Compound, Symmetry, Case, Method, Calculated surface electronic gap [eV]
Ba3PtS2 (010), Immm, "outermost layer Ba3PtS2, subsurface Ba3PtS2", r2SCAN+rVV10, 2.31
chalcopyrite CuAlS2 (102), I-42d, "outermost layer CuAlS2, subsurface CuAlS2", r2SCAN, 1.13